We ran rev-vdW-DF2 on surface-bound Ir(C<sub>2</sub>H<sub>4</sub>)(acac) on Ir(111) (acac: acetylacetonate) and found that its shortest Ir(adsorbate)–Ir(surface) bond length is 2.44 Å, its shortest C-Ir distance (adsorbate C, surface Ir) is 2.15 Å, its shortest O-Ir distance (adsorbate O, surface Ir) is 2.11 Å, its Ir-C bond length of the adsorbed species is 2.16 Å, its r<sub>max</sub>(C–C), adsorbate-internal bonds is 1.55 Å and its Ir-O bond length of the adsorbed species is 1.94 Å.